First-principles data

HSEsol run on ordered PbS0.4Se0.2Te0.4 (Imm2), (010) face, d_slab = 9.3 Å finished: theoretical minimum vertical band gap = 1.407 eV
HSE run on Na3Sr3Sb2Bi, (10-10) film, about 14 Å thick (on the ordered crystal's own axes), with Ca for the outermost Sr finished: theoretical minimum vertical band gap = 1.016 eV
rVV10 run on WSTe (Imm2), ultrathin sheet, 1L finished: theoretical minimum vertical band gap = 1.206 eV
HSE run on FrLiPo (P4/nmm), (100) surface, 10.3 Å film finished: theoretical minimum vertical band gap = 1.912 eV